Simulation summary

- unsupported (101̄0) slab of corundum-type α-Al₂O₃ (space group R3̄c) containing 12 cation layers, H₂O adsorbed on both surfaces at 2 per 62 Å² each, indexed to lattice parameters 4.8, 4.8 and 13.0 Å: r²SCAN on r²SCAN+rVV10 geometries (remark: not checked against measurements) energy with respect to the bulk α phase (corundum, R3̄c) and gas-phase H₂O at 0 K 205.1 meV per cation